Calculated properties

Q: What does SevenNet-0 (machine-learned potential) give for the (010) surface of Ga3Al2AsSb4 [Cm] (4.3 Å film)?
A: The γ_surf is 0.33 J/m².

Task: estimate the r²SCAN result for Bi2FeAlO6 [R3] (remark: not the ground state).
Answer: largest on-site spin moment 4.095 μB

Task: estimate the LAK result for hexagonal La3TiO6 [#189].
Answer: density of states within about 0.4 eV of the Fermi energy 0.392 states/eV per atom, spin polarization near the Fermi level 56.93 % and largest on-site spin moment 0.555 μB

Q: What does HSE give for tetragonal ScIn2AlN4 [#111]?
A: The calculated largest energy gap near the Fermi level is 2.428 eV and the calculated HOMO-LUMO energy gap ΔE_HL is 2.428 eV.

Q: What does GGA-PBEsol give for a (101) slab of tetragonal Zr2Fe (thickness t = 10.4 Å)?
A: The density of states within about 0.2 eV of the Fermi energy is 1.234 states/eV per atom.

Q: What does HSEsol give for the (010) surface of HfTiO4 [P21/m] (5.8 Å film)?
A: The calculated E_g is 5.76 eV.
When HfTiO4 (orthorhombic, Pbcn) is measured, the optical gap is 3.42 eV (nanostructure, nanocrystalline sputtered film, allowed indirect transition, optical transmission).

Task: estimate the GGA-PBEsol result for neutral V_P (site 2 of 3) in trigonal In4Al2P3Sb3 [#156] (simulation box of 36 atoms).
Answer: mean outward displacement of first-shell atoms from the defect site -0.340 Å and maximum host-atom displacement Δr_max 0.674 Å

Task: estimate the r2SCAN+D3(BJ) result for a two-dimensional crystal of monoclinic W2MoS5Se [#8] (2 monolayers).
Answer: effective mass of electrons 0.38 mₑ